Calculated properties

MACE-MPA-0 (machine-learned potential) gives Ta$_{6}$C (P$\bar{3}$1m) (remark: without LO-TO splitting) a highest Γ-point phonon frequency of 569 cm⁻¹.

r2SCAN gives Au$_{7}$Cu (I4/mmm) (remark: without LO-TO splitting) a highest Γ-point phonon frequency of 152 cm⁻¹.

r2SCAN gives BeZn$_{2}$Se$_{2}$Te (P3m1) ((10$\bar{1}$0) in-plane biaxial strain of +0.75%) an electron band mass of 0.15 m₀.

MACE-MPA-0 (machine-learned potential) predicts that Mg2ZnHg3O6 (C2/m) has an arithmetic mean of the Voigt and Reuss shear moduli of 27.83 GPa, a Hill-averaged Young's modulus of 75.59 GPa, a ν (Hill average) of 0.358, a polycrystalline longitudinal sound velocity of 3.976 km/s, a shear sound speed (polycrystalline) of 1.869 km/s and an elastic-constant Debye temperature T$_{D}$ of 259.3 K.

PBEsol gives V$_{2}$Al$_{5}$Fe (Cmmm) (under an applied pressure of 10 GPa) a longest Al–X distance (X = first-shell neighbor) of 2.698 Å and a volume strain ε$_{V}$ of -6.624 %.

GAM gives HfFe$_{3}$PtNi (Pmm2) (under an applied pressure of 2.5 GPa) a density of states within about 0.2 eV of the Fermi energy of 0.869 states/eV per atom, a spin polarisation near the Fermi level of -49.83 % and a largest single-site spin moment (m$_{max}$) of 2.908 μ_B.

PBEsol gives BaSrScSbO$_{6}$ (R3) a minimum optical phonon frequency ω$_{min}$ at the Γ point (imaginary modes negative) of -27.18 cm⁻¹, a direction-averaged optical dielectric constant of 4.418, a n$_{avg}$ (long-wavelength limit, mean over directions) of 2.102 and an extraordinary minus ordinary refractive index of -0.008.

r2SCAN predicts that NbPd$_{2}$ (Immm) (+1% strain applied along the [100] axis) has a density of states within about 0.2 eV of the Fermi energy of 0.594 states/eV per atom, a Fermi-surface average of v$_{F}$ of 5.507 10⁵ m/s, an E$_{strained}$ − E$_{unstrained}$ of 0.852 meV per atom and a uniaxial stress (+ tensile, − compressive) of 1.541 GPa.

MACE-MPA-0 (machine-learned potential) predicts that TiSn$_{2}$O$_{6}$ (P$\bar{3}$1m) has a compression modulus of 171 GPa.

MACE-MPA-0 (machine-learned potential) predicts that WCo$_{4}$Pt (F$\bar{4}$3m) has a formation energy from the elements of -0.05 eV atom⁻¹.

HSE03 predicts that Hg3Sn3Se4Te2 (C2/m) has a theoretical E$_{gap}$ of 0.00 eV.

HSE06 gives ordered Mo$_{0.375}$W$_{0.625}$ (Im$\bar{3}$m) a formation energy from the elements of 0.00 eV atom⁻¹.

PET-OMAD-S (machine-learned potential) gives FeSi-type PdAl a polycrystalline longitudinal sound velocity of 5.545 km/s, a shear sound speed (polycrystalline) of 2.921 km/s and an elastic-constant Debye temperature T$_{D}$ of 401.1 K.

PBEsol predicts that La2NOCl (P3m1) (on the lattice of Ac2NOCl) has a compression modulus of 34 GPa.

SevenNet-l3i5 (machine-learned potential) gives Li4Co3IrTe8 (R-3m) a mean atomic volume of 26.1 Å³ per atom.

r2SCAN gives Si$_{5}$Se$_{6}$ (C2/m) a formation energy from the elements of 0.01 eV atom⁻¹.

PBEsol predicts that epsilon-FeSi (P213) (at 8 GPa) has a minimum optical phonon frequency ω$_{min}$ at the Γ point (imaginary modes negative) of 220.2 cm⁻¹.

HSE06 predicts that TiNiAl$_{3}$ (P3m1) has a density of states within about 0.2 eV of the Fermi energy of 0.471 states/eV per atom.

PBEsol gives SrMnNiSi2 (C2) a magnetization M of 0.23 Bohr magnetons per atom.

HSE06 predicts that Zr$_{2}$MnZn (P4/mmm) (under an applied pressure of 2.5 GPa) has a density of states within about 0.2 eV of the Fermi energy of 0.615 states/eV per atom and a Fermi-surface average of v$_{F}$ of 3.656 10⁵ m/s.

HSE06 predicts that WCo$_{7}$ (Fm$\bar{3}$m) has a density of states within about 0.2 eV of the Fermi energy of 0.490 states/eV per atom, a spin polarisation near the Fermi level of 61.15 % and a largest single-site spin moment (m$_{max}$) of 2.021 μ_B.

r2SCAN predicts that PbSnMgTe$_{3}$ (Imm2) ((100) in-plane biaxial strain of +1%) has a mean atomic volume of 31.8 Å³ per atom.

PBEsol gives CsRbRuCl$_{4}$Br$_{2}$ (I$\bar{4}$m2) a shear sound speed (polycrystalline) of 1.285 km/s and an elastic-constant Debye temperature T$_{D}$ of 138.8 K.

GLLB-SC predicts that Rb2InGaAs2O (Cm) (at 3 GPa) has a theoretical lowest direct band-gap energy E$_{dir}$ of 2.112 eV.

r2SCAN gives Ni3AuSn2 (P63/mmc) (-0.75% biaxial strain in the (0001) plane) a relative change in the (0001) interplanar spacing of 0.514 %.

PBEsol predicts that PdNi$_{3}$Ge$_{2}$ (P3m1) has a mean atomic volume of 12.5 Å³ per atom.

PET-OMAD-S+D3(BJ) (machine-learned potential) gives Bi2Sb2S3 (R-3m) a second-order elastic constant C$_{44}$ of 37.23 GPa and a ν (Hill average) of 0.311.

LDA+U gives ZrGeO$_{4}$ (Cm) (in the unit cell of TiGeO$_{4}$) an electron band mass of 0.63 m₀.

revTPSS gives ZnCdSn2O6 (R3) a theoretical E$_{gap}$ of 1.06 eV.

LDA gives Ca$_{2}$Al$_{2}$Se$_{5}$ (P$\bar{3}$m1) a formation energy from the elements of -1.33 eV atom⁻¹.

HSE06 gives Y$_{2}$TaNbSn$_{2}$ (P$\bar{4}$m2) (+3% [110]/[001] shear strain) a theoretical E$_{gap}$ of 0.00 eV.

r2SCAN gives In$_{5}$GaSb$_{6}$ (C222) (+3% (010) biaxial strain, out-of-plane dimension fixed) an E$_{strained}$ − E$_{unstrained}$ of 17.06 meV per atom and an average in-plane stress (tensile positive) of 2.566 GPa.